Calculations on the gas-phase dissociative ionization e⁻ + GeMe2I2 → GeMe2I + I⁺ + 2 e⁻ with B2GP-PLYP-D3(BJ)//ωB97X-D3(BJ) (remark: not checked against measurements) yield a thermodynamic energy threshold E_thr at 0 K of 13.22 eV.
With HSE06 hybrid DFT, we obtain for nitrogen substituting for oxygen in amorphous gallium zinc oxide with Ga:Zn = 1:5 (original O-site coordination: 1 Ga + 3 Zn at 1.87, 2.02, 2.03 and 2.12 Å, respectively) (remark: a learned potential made the glass; not checked against measurements, and a related check on crystals missed; a single hole may be bound too weakly; one site in one model) a correlation energy U including structural relaxation of 0.25 eV.
With r2SCAN meta-GGA, we obtain for a Ga atom (bonded to 4 O; 3.71 Å from the defect) at an O vacancy (charge 0; the missing O was bonded to 1 In and 3 Zn; nearest metals In at 1.4 Å, Zn at 1.7 Å, Zn at 2.1 Å, Zn at 2.4 Å and Ga at 3.7 Å) in a-InGaZnO₄ (cooling rate 270 K/ps) (remark: such values missed their lab check; a learned potential made the glass; the sign means little, as η is near 1) a ⁷¹Ga QCC (C_Q) of 11.5 MHz and an electric field gradient asymmetry parameter of 0.95.
Calculations on the gas-phase ligand exchange Cu(acac)2 + SiH2Cl2 → CuH(acac) + SiHCl2OC(CH3)(CHC(CH3)(O)) (acac: acetylacetonate) with PBE0-D3(BJ)//ωB97X-D3(BJ) (remark: not checked against measurements) yield a ΔH_rxn at 298 K of 76.4 kJ/mol.
Calculations on substitutional Al on the Mo site in 2H-MoS₂ in P6₃/mmc with r2SCAN+rVV10 (remark: this charge state isn't settled) yield a d_min(Al–S), q = 0 of 2.39 Å and an aluminum displacement from the lattice site in the 0 charge state of 0.02 Å.
With r2SCAN meta-GGA, we obtain for a suspended 1.28 nm diameter [001]-oriented nanowire of tetragonal MoSi₂ in I4/mmm (75-atom Mo₂₅Si₅₀ repeat unit) (remark: magnetic here, unlike the bulk, perhaps spuriously; functionals differ widely on its moments; its moments gain little, and may vanish with more k-points) a largest local magnetic moment on any atom of 0.20 μB, a lowest site magnetic moment (largest moment taken as positive) of -0.01 μB and a summed site magnetic moments Σm_i per 75-atom cell of 1.01 μB.
Calculations on boron outdiffusion at the ruthenium (0001) surface (1.7 at./nm² of B, subsurface-to-surface migration between the most stable sites, starting depth up to 2.15 Å) with BEEF-vdW on rescaled rev-vdW-DF2 geometries (remark: not checked against measurements) yield an overall ΔE‡ (no ZPE correction) of 1.12 eV.
Calculations on the band of the Ge-Si stretch of SiH2 bonded to C and Ge (one mode per cell) at the reacting site after the step SiH3CH3(g) → SiH2CH3* + H* (at neighbouring atoms of two dimers in one row (bare Ge and bare Ge)) on Si(001)-2×1 surface without adsorbates (cell area 2.4 nm²) with GGA-PBEsol (remark: not checked against measurements; the product may have lower forms; rough, from few k-points) yield an in-plane infrared intensity Ix + Iy per cell of 1.7 km/mol.
With rev-vdW-DF2, we obtain for C₂H₄(a) → CH₂CH(a) + H(a) on the Ir(111) surface with a preadsorbed carbon density of 3.9 atoms/nm² (surface cell area 1.03 nm²) (remark: the search may have missed a lower arrangement of the layer) a d(C–H) at the transition state for the bond being cleaved of 1.51 Å, a magnitude of the TS imaginary frequency with the slab atoms held fixed of 711 cm⁻¹, a net QTAIM charge on the adsorbate in the transition state of -0.11 e and a ZPE correction to the forward barrier of -0.14 eV.
Calculations on the reaction [C11H19O2]* + Ru(EtCp)2 → EtCp* + [C11H19O2]Ru(EtCp)* (Ru(EtCp)2 = bis(ethylcyclopentadienyl)ruthenium) at a full inhibitor layer of 2,2,6,6-tetramethyl-3,5-heptanedione (enol) (bound by Hthd + OH* → C11H19O2* + H2O; 1.4 per nm²), less one molecule per cell, on amorphous SiO2 with 4.1 OH per nm² (1.45 nm² cell) with r2SCAN+rVV10 (remark: not checked against measurements; from a constrained structure, not a true saddle; one patch of a glass that a learned potential made; the slab has a lower form) yield an ETS − E(separated reactants) of 5.49 eV and a surface reaction barrier starting from the adsorbed state of 6.48 eV.
With r2SCAN+rVV10, we obtain for orthorhombic Pbca (antipolar) HfO₂ doped with Si at a 6.25% cation-site fraction and made O-deficient by uncompensated vacancies on 3.12% of O sites (fully relaxed, single Hf₃₀Si₂O₆₂ SQS) a V/N_cation of 32.60 Å³.
Calculations on a Ga atom (bonded to 4 O; 3.11 Å from the defect) at an O vacancy (charge +2; the missing O was bonded to 1 In, 1 Ga and 2 Zn; nearest metals Zn at 1.8 Å, In at 2.3 Å, Zn at 2.5 Å, Zn at 3.0 Å and Ga at 3.1 Å) in amorphous In-Ga-Zn oxide (In:Ga:Zn = 1:1:2) with LAK on r2SCAN geometries (remark: such values missed their lab check; a learned potential made the glass; includes a lasting rearrangement of the glass; the sign means little, as η is near 1) yield a ⁷¹Ga QCC (C_Q) of -19.9 MHz.
With r2SCAN+rVV10, we obtain for Y adatom on free-standing O-doped 1H-MoS₂ monolayer (one upper-face S replaced by O) (remark: not checked against measurements) an activation energy for passing through the sheet from above, starting from the landing site of 4.93 eV and a bottom-to-top penetration barrier (Eb) from the as-landed adsorbed state of 3.62 eV.
With r2SCAN+rVV10, we obtain for Lu-substituted wurtzite Al₀.₈₃Sc₀.₁₇N (16.7% cation-site substitution) (fully relaxed, single Al₃₂Sc₈Lu₈N₄₈ SQS) (remark: this method missed its lab check) a kt^2 of 17.5 %.
With r2SCAN on r2SCAN+rVV10 geometries, we obtain for one He atom in amorphous TiO2 (at one cell's lowest site, centred 2.35 Å from the nearest atom of the undisturbed glass, closest contact He to O 2.41 Å) (remark: not checked against measurements; a learned potential made the glass) a solution energy E_sol (gas-phase reference, negative = bound) of 0.20 eV.
Calculations on the gas-phase reaction ZrCl4 → ZrCl3 + Cl with rev-vdW-DF2//PBE0-D3(BJ) (remark: not checked against measurements) yield an enthalpy of reaction at 298 K of 484.8 kJ/mol.